First-principles data

[optB88-vdW//r²SCAN+rVV10] Cu2O(100) with 5.6 bridging OH per nm² (a model of copper's native oxide), reaction Hf(NMe2)4 → Hf(NMe2)3* + NMe2* (Hf(NMe2)4 = tetrakis(dimethylamido)hafnium) at a full inhibitor layer of ethanol (bound by EtOH + OH* → C2H5O* + H2O; 5.6 per nm²), 1.43 nm² cell (remark: not checked against measurements; a surface atom is drawn up, over an unknown barrier; from a constrained structure, not a true saddle): transition-state energy (relative to the separated reactants) = 3.51 eV, activation barrier (from the adsorbed state) = 4.31 eV